Computed values

vdW-DF-C09 run on B2F8V (space group No. 12) finished: maximum site-projected spin moment = 2.753 μB